Simulation summary

Q: What does RPBE ΔSCF on r2SCAN+rVV10 geometries give for a surface Ru atom (bonded to 6 Al and 4 Ru, and to C of the adsorbate; 0.1 Å above the adsorbate-free surface's top heavy atom; Ru-Al 2.53 to 2.67 Å, Ru-Ru 2.93 to 3.08 Å, Ru-adsorbate C 1.87 Å) beside reacted W(CO)6 (split into C4O4W (on Al and Ru) and 2 × CO (on Ru)) on bare RuAl(110) surface (surface coverage 1.00 nm⁻²) (remark: its lab check passed, but had no case like this; its calibration, in a metal, may not carry over; other products may be lower)?
A: The ruthenium 3d5/2 electron binding energy below the Fermi level after calibration against a single experimental peak is 279.26 eV.

Q: What does PBEsol ΔSCF on r2SCAN+rVV10 geometries give for a surface Ru atom (bonded to H, O and 9 Ru; 1.2 Å below the adsorbate-free surface's top heavy atom; one of 2 alike) beside reacted SiH2I2 (split into HISi (on O and Ru), H (on Ru) and I (on Ru)) on Ru(0001), with a quarter layer of O in hcp hollows (2×2) (coverage 0.99 per nm²) (remark: its lab check passed, but had no case like this; other products may be lower)?
A: The ruthenium 3d5/2 electron binding energy below the Fermi level after calibration against a single experimental peak is 280.01 eV and the Ru 3d5/2 BE shift from the substrate signal is 0.02 eV.